Y3Ag3TiS8 in R-3m by r2SCAN+SOC (remark: The undoped crystal's own electrons and holes change the coefficient by 10 μV/K or more up to 10¹⁹ per cm³ at 900 K, and the second set's often at heavier doping and lower temperature too. Those values hang on the gap, and on giving electrons and holes the same relaxation time. r2SCAN usually makes a gap too narrow. HSE06 gives these bands a gap of 1.70 eV) → equilibrium electron-hole pair density of the undoped crystal at 600 K 9.8e+16 cm^-3, equilibrium electron-hole pair density of the undoped crystal at 900 K 3.3e+18 cm^-3
Cu2CdSnSeS3 in Cm by r2SCAN+SOC (remark: The undoped crystal's own electrons and holes change the coefficient by 10 μV/K or more up to 10¹⁸ per cm³ at 300 K, up to 10¹⁹ at 600 K and up to 10²⁰ at 900 K, and the second set's often at heavier doping and lower temperature too. Those values, of which some even have their sign reversed, hang on the gap, and on giving electrons and holes the same relaxation time. r2SCAN usually makes a gap too narrow. HSE06 gives these bands a gap of 0.97 eV) → equilibrium electron-hole pair density of the undoped crystal at 300 K 7.4e+16 cm^-3, equilibrium electron-hole pair density of the undoped crystal at 600 K 2.1e+18 cm^-3, equilibrium electron-hole pair density of the undoped crystal at 900 K 9e+18 cm^-3
CoTaTe2 in P3m1 by r2SCAN+SOC (remark: The undoped crystal's own electrons and holes change the coefficient by 10 μV/K or more up to 10¹⁹ per cm³ at 600 K and up to 10²⁰ at 900 K, and the second set's often at heavier doping and lower temperature too. Those values hang on the gap, and on giving electrons and holes the same relaxation time. r2SCAN usually makes a gap too narrow. HSE06 gives these bands a gap of 0.70 eV) → equilibrium electron-hole pair density of the undoped crystal at 300 K 2.7e+16 cm^-3, equilibrium electron-hole pair density of the undoped crystal at 600 K 4.7e+18 cm^-3, equilibrium electron-hole pair density of the undoped crystal at 900 K 3.6e+19 cm^-3
Cu2HgSnSe2S2 in Fmm2 by HSE06+SOC → equilibrium electron-hole pair density of the undoped crystal at 300 K 1.2e+14 cm^-3, equilibrium electron-hole pair density of the undoped crystal at 600 K 7.8e+16 cm^-3, equilibrium electron-hole pair density of the undoped crystal at 900 K 9.6e+17 cm^-3
CuAu-ordered Ga2AsP in P-4m2 by HSE06+SOC → equilibrium electron-hole pair density of the undoped crystal at 900 K 5.9e+14 cm^-3
CaZnAsF in P4/nmm by r2SCAN+SOC → equilibrium electron-hole pair density of the undoped crystal at 900 K 1.3e+16 cm^-3
Ag2HgSiSe3S in Cm by r2SCAN+SOC (remark: The undoped crystal's own electrons and holes change the coefficient by 10 μV/K or more up to 10¹⁸ per cm³ at 600 K and up to 10¹⁹ at 900 K, and the second set's often at heavier doping and lower temperature too. Those values, of which some even have their sign reversed, hang on the gap, and on giving electrons and holes the same relaxation time. r2SCAN usually makes a gap too narrow. HSE06 gives these bands a gap of 1.21 eV) → equilibrium electron-hole pair density of the undoped crystal at 600 K 5.3e+16 cm^-3, equilibrium electron-hole pair density of the undoped crystal at 900 K 9.4e+17 cm^-3
HgCd2Te3 in Cmc21 by r2SCAN+SOC (remark: The undoped crystal's own electrons and holes change the coefficient by 10 μV/K or more up to 10¹⁸ per cm³ at 600 K and up to 10¹⁹ at 900 K, and the second set's often at heavier doping and lower temperature too. Those values, of which some even have their sign reversed, hang on the gap, and on giving electrons and holes the same relaxation time. r2SCAN usually makes a gap too narrow. HSE06 gives these bands a gap of 0.76 eV) → equilibrium electron-hole pair density of the undoped crystal at 300 K 3.4e+14 cm^-3, equilibrium electron-hole pair density of the undoped crystal at 600 K 8.9e+16 cm^-3, equilibrium electron-hole pair density of the undoped crystal at 900 K 7.7e+17 cm^-3
MgTa2N4 in Cmcm by r2SCAN+SOC (remark: The undoped crystal's own electrons and holes change the coefficient by 10 μV/K or more up to 10¹⁸ per cm³ at 900 K, and the second set's often at heavier doping and lower temperature too. Those values hang on the gap, and on giving electrons and holes the same relaxation time. r2SCAN usually makes a gap too narrow. HSE06 gives these bands a gap of 1.29 eV) → equilibrium electron-hole pair density of the undoped crystal at 600 K 2.5e+16 cm^-3, equilibrium electron-hole pair density of the undoped crystal at 900 K 7.1e+17 cm^-3
Mg2Ir5AlB2 in P4/mbm by r2SCAN+SOC (remark: The undoped crystal's own electrons and holes change the coefficient by 10 μV/K or more up to 10²¹ per cm³ at 300 K, up to 10²¹ at 600 K and up to 10²¹ at 900 K, and the second set's often at heavier doping and lower temperature too. Those values hang on the overlap, and on giving electrons and holes the same relaxation time. r2SCAN can close a real gap) → equilibrium electron-hole pair density of the undoped crystal at 300 K 6.6e+21 cm^-3, equilibrium electron-hole pair density of the undoped crystal at 600 K 6.6e+21 cm^-3, equilibrium electron-hole pair density of the undoped crystal at 900 K 6.6e+21 cm^-3
La4Ge3 in I-43d by HSE06+SOC → equilibrium electron-hole pair density of the undoped crystal at 300 K 1.5e+19 cm^-3, equilibrium electron-hole pair density of the undoped crystal at 600 K 3.8e+19 cm^-3, equilibrium electron-hole pair density of the undoped crystal at 900 K 8.9e+19 cm^-3
stephanite (Ag5SbS4) by HSE06+SOC → equilibrium electron-hole pair density of the undoped crystal at 900 K 5.4e+15 cm^-3